Computed values

a-Ga₂O₃, O atom (bonded to 3 Ga at 1.88 to 1.93 Å), defect-free, quenched sample 5 by HSE06 on r2SCAN geometries (remark: such values missed their lab check; a learned potential made the glass) → ¹⁷O quadrupole coupling constant (C_Q) 5.17 MHz
a-In–Ga–Zn–O with cation ratio In:Ga:Zn = 2:3:1, O atom (bonded to 2 In, 1 Ga and 1 Zn; 3.89 Å from the defect) at interstitial H (charge -1; as H on metal; nearest metals In at 1.9 Å, In at 2.0 Å, Ga at 3.0 Å, Ga at 3.2 Å and In at 3.4 Å) by r²SCAN (remark: such values missed their lab check; a learned potential made the glass; the structure isn't a minimum in HSE06; usually not the lowest form at this charge; the sign means little, as η is near 1) → ¹⁷O quadrupole coupling constant (C_Q) 1.57 MHz, asymmetry parameter of the nuclear quadrupole interaction 0.98